compound & space group & case & theory & remark & result & measured \\
\hline
Au$_{2}$SnTe$_{3}$ & #36 & - & r²SCAN+D3(BJ) & doubtful: the cells may differ in a second way, such as a distortion that only some of them made, so their differences needn't come from the stated change & calculated density 7.736 g cm⁻³; mean NN distance 2.718 angstrom; unit-cell parameter a 13.40 angstrom; b lattice parameter 7.746 angstrom; c-axis length 7.406 angstrom; mean distance d$_{avg}$ of the 4 nearest atoms from the Sn site 2.816 angstrom & - \\
SrLuCuSe$_{2}$S & #36 & - & HSE06 & - & calculated density 6.134 g cm⁻³; mean NN distance 2.556 angstrom; unit-cell parameter a 3.996 angstrom; b lattice parameter 13.41 angstrom; c-axis length 10.43 angstrom; average Se nearest-neighbor distance 2.470 angstrom & - \\
ordered AgInSe$_{0.5}$S$_{0.5}$Te & #5 & - & HSE06 & - & calculated density 5.586 g cm⁻³; mean NN distance 2.613 angstrom; unit-cell parameter a 13.63 angstrom; b lattice parameter 6.374 angstrom; c-axis length 6.216 angstrom; angle between the a and c axes of the conventional cell 116.6 ° & - \\
HfZn$_{2}$Ga & #22 & - & r²SCAN & - & calculated density 9.494 g cm⁻³; mean NN distance 2.824 angstrom; average bond length from Ga to its 12 closest atoms 2.863 angstrom; average bond length from Zn to its 12 closest atoms 2.863 angstrom & - \\
PdPt3 & I4/mmm & - & r²SCAN & - & calculated density 18.94 g cm⁻³; mean NN distance 2.775 angstrom; unit-cell parameter a 3.936 angstrom; c-axis length 7.826 angstrom; mean distance d$_{avg}$ of the 12 nearest atoms from the Pt site 2.778 angstrom & - \\
Heusler HfRu$_{2}$Sn & #225 & - & r²SCAN & - & calculated density 12.65 g cm⁻³; mean NN distance 2.771 angstrom; unit-cell parameter a 6.400 angstrom; mean distance d$_{avg}$ of the 8 nearest atoms from the Hf site 2.771 angstrom & - \\
MgN$_{6}$ & #70 & - & r²SCAN & doubtful: two programs disagree under PBEsol & calculated density 1.495 g cm⁻³; unit-cell parameter a 6.651 angstrom; b lattice parameter 9.236 angstrom; c-axis length 15.68 angstrom & - \\
BeAu$_{2}$Br$_{4}$ & #121 & - & r²SCAN & - & calculated density 6.014 g cm⁻³; mean NN distance 2.333 angstrom; unit-cell parameter a 6.123 angstrom; c-axis length 10.64 angstrom; mean distance d$_{avg}$ of the 4 nearest atoms from the Au site 2.671 angstrom & - \\
CoN & #216 & -1.5% uniaxial strain along [110] & r²SCAN & - & calculated density 6.493 g cm⁻³; mean NN distance 1.818 angstrom; distance from nitrogen to the closest atom in its first coordination shell 1.818 angstrom; d$_{max}$ from N to its first coordination shell 1.828 angstrom; average lateral strain 0.606 % & - \\
ordered CdAs$_{1.5}$P$_{0.5}$ & #5 & - & r²SCAN & - & calculated density 5.396 g cm⁻³; mean NN distance 2.444 angstrom; unit-cell parameter a 9.079 angstrom; b lattice parameter 8.107 angstrom; c-axis length 4.655 angstrom; angle between the a and c axes of the conventional cell 120.3 ° & - \\
zinc-blende MgTe & - & +2.4% biaxial strain in the (001) plane & r²SCAN & - & calculated density 3.690 g cm⁻³; mean NN distance 2.813 angstrom; distance from magnesium to the closest atom in its first coordination shell 2.813 angstrom; d$_{max}$ from Mg to its first coordination shell 2.813 angstrom; strain perpendicular to the (001) plane -3.370 % & unstrained MgTe (wurtzite, P63mc): density = 3.85 g/cm³ \\
BaGa$_{2}$PbO$_{6}$ & #148 & - & HSE06 & - & calculated density 6.228 g cm⁻³; mean NN distance 2.053 angstrom; unit-cell parameter a 5.318 angstrom; c-axis length 18.94 angstrom; mean distance d$_{avg}$ of the 3 nearest atoms from the Ga site 1.959 angstrom & - \\